Computed values

bare Ru(0001) versus α-cristobalite SiO2(101) with 4.9 Cl per nm², initial uptake of tricarbonyl(trimethylenemethane)ruthenium with no inhibitor, precursor at 10 Pa
functional: transition-state theory on rev-vdW-DF2//r2SCAN+rVV10 (no better than guessing on published processes)
remark: this method missed its lab check on sticking probabilities; first steps on ideal surfaces, not a film's selectivity; this approach missed its lab check on selectivity; uptake on Ru(0001) may be too high
log10 of the uptake rate on Ru(0001) over that on chlorinated cristobalite (150 °C): 21.4
log10 of the uptake rate on Ru(0001) over that on chlorinated cristobalite (250 °C): 17.9
log10 of the uptake rate on Ru(0001) over that on chlorinated cristobalite (350 °C): 15.5